Calculated properties

## IrPd$_2$NiGe$_2$ (space group P-4m2, tetragonal)
DFT (PBEsol) results
remark: without LO-TO splitting
ω$_{max}$(Γ): 281 1/cm